With r2SCAN, we obtain for polar Pca2₁ HfO2 containing Ca on 6.25% of cation sites together with compensating O-site vacancies on 3.12% of O sites ((001) film, 0% biaxial strain, Hf30Ca2O62 SQS cell, single domain, axis 1 = long axis, axis 3 ∥ P (fluorite reference)) (remark: not checked against measurements) a C11 of 353 GPa, a C22 of 378 GPa, a C33 of 384 GPa, a C23 of 127 GPa, a C13 of 109 GPa and a C12 of 138 GPa.